Calculated properties

MoY6O12 (space group R-3, no. 148) | HSE06 | calculated smallest direct gap: 3.91 eV | bandgap calculated with spin–orbit coupling (SOC): 3.83 eV | theoretical density: 5.36 g/cm³ | E_hull (compound itself excluded from the hull): 5 meV/atom